alpha-GeTe, (11-20) facet, 10.4 Å thick film by HSEsol -> electron affinity 4.20 eV [experiment: GeTe (R3m): electron affinity = 4.2 eV (2e+20 carriers per cm³, from Al-Al2O3-GeTe junction, tunnelling)]